DFT results

At the r2SCAN+rVV10 level, KI2 (I4/mmm) shows a shortest I–I distance of 2.88 Å and a nearest-neighbour bond length d(K–I) of 3.49 Å.
At the r²SCAN level, In₃Co₂Sc₃ (Immm) shows a nearest-neighbour bond length d(Sc–Co) of 2.65 Å, a nearest-neighbour bond length d(Co–In) of 2.66 Å and a nearest-neighbour bond length d(Sc–In) of 3.10 Å.
At the r²SCAN level, CuCdCr4S8 (F-43m) shows a nearest-neighbour bond length d(Cu–S) of 2.32 Å, a nearest-neighbour bond length d(Cr–S) of 2.40 Å and a nearest-neighbour bond length d(Cd–S) of 2.45 Å.
At the r²SCAN level, Sc4HfNi5 (P4/mmm) shows a nearest-neighbour bond length d(Hf–Ni) of 2.67 Å and a nearest-neighbour bond length d(Sc–Ni) of 2.71 Å.